Computed values

According to DFT-HSE06, an indium vacancy (V_In) in In1 P1 S1 Zn1 [R3m, #160] (remark: further charges may be stable) has a transition level ε(+/−) measured from the VBM of 0.98 eV, a transition level ε(+/−) measured down from the CBM of 0.71 eV, a transition level ε(−/3−) measured from the VBM of 1.63 eV and a transition level ε(−/3−) measured down from the CBM of 0.06 eV. According to DFT-HSE06, the sulfur–vacancy pair moving on the arsenic sublattice in gallium(III) arsenide (charge state -2) has a migration barrier for 3D percolation of 3.06 eV. According to DFT-HSE06, the (310) surface of As1 Br3 Ca3 [Pm-3m, #221] (top layer Br (out of CaAsBr), then half a layer of Ca2Br2, Br (out of CaAsBr) and Ca2Br2, from the bulk band edges) has an EA of 2.6 eV. At the DFT-r2SCAN level, the (110) surface of Ag1 Se1 Y2 [Cmcm, #63] (top layer Ag, then Y) shows a tensile surface stress τ averaged over in-plane directions of 1.0 N/m. According to r²SCAN with HSE06 band edges, a phosphorus-for-silicon substitution (P_Si) in CZSiS [Pmn21, #31] has a ZPL energy for hole capture by the 0 charge state of 1.49 eV, a structural relaxation energy after a defect of charge 0 captures a hole of 0.50 eV, an average phonon energy for hole capture in charge state 0 of 33 meV, a lower limit on the Huang–Rhys factor for hole capture by a center of charge 0 of 14.9, a classical barrier ΔE_b for non-radiative hole capture in the 0 charge state of 0.50 eV and a free-to-bound emission peak (radiative hole capture, initial q = 0) of 0.99 eV. At the DFT-r2SCAN level, the (110) surface of Ba3 Ca1 Si2 [Ibam, #72] (top layer half a layer of Ba, then Ba, from the bulk band edges) shows a VBM depth below vacuum of 1.9 eV. At the r²SCAN+rVV10 level, a random mixed crystal of Hf0.259Zr0.741Se2 [P-3m1, #164] shows an alloy formation energy relative to the end members of 0.3 meV per atom, an interaction parameter Ω of 0.005 eV per shared site, a density of 5.90 g/cm^3 and an excess volume relative to Vegard's law of 0.0 %. According to r²SCAN with HSE06 band edges, a gallium antisite on the indium site (Ga_In) in Cu3 Ga1 In2 Se6 [C2, #5] (2b position, fractional coordinates 0, 0.75, 0.5, optimal growth conditions for forming the defect) has an energy of defect formation with the Fermi level at the gap centre of 0.00 eV.